Computed values

PBE predicts that Co3NiSi4 [R3] has a lattice parameter along the a axis of 6.277 Å, a unit-cell edge length c of 7.727 Å, a volumetric mass density of 6.572 g/cm^3 and a mean distance to the closest neighbouring atom of 2.325 Å.

PBEsol predicts that rhombohedral CoRuSi4 [#166] has a lattice parameter along the a axis of 3.739 Å, a unit-cell edge length c of 20.24 Å, a volumetric mass density of 5.537 g/cm^3, a mean distance to the closest neighbouring atom of 2.303 Å, a smallest first-neighbour distance of cobalt of 2.251 Å and a maximum distance from Co to its first-shell neighbors of 2.316 Å.

PBE gives tetragonal Y2LuO4Cl [#123] (under an applied pressure of 3 GPa) a lattice parameter along the a axis of 3.833 Å, a unit-cell edge length c of 8.670 Å, a volumetric mass density of 5.896 g/cm^3 and a mean distance to the closest neighbouring atom of 2.319 Å.

PBE predicts that SmFe9Zn2 [P63/mmc] has a lattice parameter along the a axis of 4.940 Å and a unit-cell edge length c of 15.52 Å.

PBEsol predicts that trigonal AlGaPAs [#156] has a lattice parameter along the a axis of 3.925 Å, a unit-cell edge length c of 12.90 Å, a volumetric mass density of 3.909 g/cm^3, a mean distance to the closest neighbouring atom of 2.395 Å, a smallest first-neighbour distance of gallium of 2.367 Å and a maximum distance from Ga to its first-shell neighbors of 2.451 Å.

PBEsol predicts that rhombohedral HfC (hafnium carbide) [#160] has a lattice parameter along the a axis of 3.600 Å, a unit-cell edge length c of 90.72 Å, a volumetric mass density of 10.25 g/cm^3, a mean distance to the closest neighbouring atom of 2.148 Å, a smallest first-neighbour distance of carbon of 2.120 Å and a maximum distance from C to its first-shell neighbors of 2.182 Å. In experiments on HfC (Fm-3m), the density is 12.6 g/cm³ (theoretical density).

PBE predicts that trigonal Ga2SbAs [#156] ((0001) in-plane biaxial strain of +2%) has a lattice parameter along the a axis of 4.323 Å, a unit-cell edge length c of 20.55 Å, a volumetric mass density of 5.033 g/cm^3, a mean distance to the closest neighbouring atom of 2.575 Å, a smallest first-neighbour distance of antimony of 2.664 Å and a maximum distance from Sb to its first-shell neighbors of 2.701 Å.

r2SCAN gives Ba2FeNbO6 [P4/mmm] (+3.6% uniaxial strain along [001]) (remark: not the ground state) a lattice parameter along the a axis of 4.002 Å, a unit-cell edge length c of 8.566 Å, a volumetric mass density of 6.286 g/cm^3, a mean distance to the closest neighbouring atom of 2.156 Å, a smallest first-neighbour distance of niobium of 1.982 Å and a maximum distance from Nb to its first-shell neighbors of 2.001 Å.

PBE predicts that FeZnSSe [Cm] has a lattice parameter along the a axis of 6.710 Å, a unit-cell parameter b of 3.926 Å, a unit-cell edge length c of 6.736 Å, a volumetric mass density of 4.587 g/cm^3, a mean distance to the closest neighbouring atom of 2.352 Å and a conventional-cell β of 108.6 degrees.

PBEsol gives rhombohedral AlGa3Sb4 [#160] a lattice parameter along the a axis of 4.330 Å, a unit-cell edge length c of 42.42 Å, a volumetric mass density of 5.231 g/cm^3 and a mean distance to the closest neighbouring atom of 2.648 Å.

r2SCAN predicts that Pb3ZrNb2O9 [Cmmm] has a lattice parameter along the a axis of 5.807 Å, a unit-cell parameter b of 17.30 Å, a unit-cell edge length c of 4.092 Å, a volumetric mass density of 8.421 g/cm^3, a mean distance to the closest neighbouring atom of 2.197 Å and a smallest first-neighbour distance of zirconium of 2.046 Å.

PBE gives trigonal Ba2OTe [#156] (under an applied pressure of 3 GPa) a lattice parameter along the a axis of 4.465 Å, a unit-cell edge length c of 8.401 Å, a volumetric mass density of 4.788 g/cm^3, a mean distance to the closest neighbouring atom of 2.736 Å, a smallest first-neighbour distance of tellurium of 3.191 Å and a maximum distance from Te to its first-shell neighbors of 3.237 Å.